When rhombohedral CuIrS$_{2}$ (11$\bar{2}$0) (space group R$\bar{3}$m, No. 166) (film thickness 7.1 Å) is calculated with HSE12s, the calculated band gap is 1.18 eV.
When Au substituting for Cu in KH3Cu2S2O10 (space group C2/m) (1 in 4) is calculated with r²SCAN, the largest spin moment on one atom is 0.722 μB.